Crystal & Symmetry & Case & Theory & Electronic density of states near the Fermi level (within about 0.2 eV) [states/eV per atom] \\
\hline
YPbPS & P4/mmm & +2.4% biaxial strain in the (001) plane, other dimensions held & rVV10 & 0.072 \\